Calculated properties

the reaction Al(CH3)3* → Al(CH3)2* + CH3* on Al/Ni-terminated NiAl(110) precovered with 1.2 iPr-amd per nm², 1.64 nm² cell, iPr-amd: N,N'-diisopropylacetamidinate by RPBE//rev-vdW-DF2 (remark: the saddle has no imaginary mode on a rigid slab; the reactant is unbound in this method, so this means little) => activation barrier from the adsorbed reactant 0.36 eV
reaction BC* → B* + C* on Si-terminated PtSi(011) (axes b < a < c) by r2SCAN+rVV10//rev-vdW-DF2 (remark: the same calculation in rev-vdW-DF2 missed its lab check; the surface itself rearranges; a much lower path may exist) => activation barrier from the adsorbed reactant 2.48 eV
loss of one H atom from adsorbed SiHCH3 to the Co/Si-terminated CoSi(100) surface, leaving SiCH3* and H* by RPBE//rev-vdW-DF2 (remark: the top lies below the separated reactants or products) => activation barrier from the adsorbed reactant 0.19 eV
elementary step Rh(CH$_3$)F$_5$* + * → RhF$_5$* + CH$_3$* on Rh(111) by r2SCAN+rVV10//rev-vdW-DF2 (remark: the same calculation in rev-vdW-DF2 missed its lab check; the energy of spin polarization is rev-vdW-DF2's; may be too high, as its change with spin is borrowed; a much lower path may exist; the slab's lower magnetic state isn't used) => activation barrier from the adsorbed reactant 1.16 eV
SiBr$_2$CH$_3$(ads) → CH$_3$(ads) + SiBr$_2$(ads) on Si-terminated t-WSi$_2$(112) by optB88-vdW//rev-vdW-DF2 (remark: the same calculation in rev-vdW-DF2 missed its lab check; only an estimate, as no saddle converged) => activation barrier from the adsorbed reactant 1.13 eV
Cl loss from cyclo[C(CH$_2$CH$_3$)(SiCl$_2$)CHCHCHCH]* to the surface, giving cyclo[C(CH$_2$CH$_3$)(SiCl)CHCHCHCH]* + Cl*, on Ni/Si-terminated NiSi(111) by RPBE//rev-vdW-DF2 (remark: the saddle has no imaginary mode on a rigid slab; the barrier may be too low, as DFT didn't follow the whole path) => activation barrier from the adsorbed reactant 0.19 eV
*CH$_2$C → *CHC + *H over Ru(0001) by rev-vdW-DF2 (remark: this method missed its lab check) => activation barrier from the adsorbed reactant 0.81 eV
*NH$_2$ → *NH + *H over W(110) by optB88-vdW//rev-vdW-DF2 (remark: the same calculation in rev-vdW-DF2 missed its lab check) => activation barrier from the adsorbed reactant 0.66 eV
surface decomposition of SiH$_2$F$_2$* to SiH$_2$F* + F* on the Si termination of Mo$_3$Si(110) by optB88-vdW//rev-vdW-DF2 (remark: the same calculation in rev-vdW-DF2 missed its lab check) => activation barrier from the adsorbed reactant 0.72 eV, energy of the transition state relative to the gas-phase reactant -0.62 eV
Mo(NH)I$_2$* → MoNI$_2$* + H* on the Mo/N-terminated β-Mo$_2$N(001) surface by RPBE//rev-vdW-DF2 (remark: the program warned about an electronic state) => activation barrier from the adsorbed reactant 1.53 eV
surface decomposition of CHCHNH* to CHCHN* + H* on the Si termination of NiSi$_2$(111) by rev-vdW-DF2 (remark: this method missed its lab check) => activation barrier from the adsorbed reactant 1.18 eV
cyclo[CH$_2$CH$_2$CH$_2$CH$_2$CH$_2$]_ads → cyclo[CH$_2$CH$_2$CH$_2$CH$_2$CH]_ads + H_ads at the iridium (211) surface by optB88-vdW//rev-vdW-DF2 (remark: the same calculation in rev-vdW-DF2 missed its lab check) => activation barrier from the adsorbed reactant 0.48 eV, energy of the transition state relative to the gas-phase reactant -0.33 eV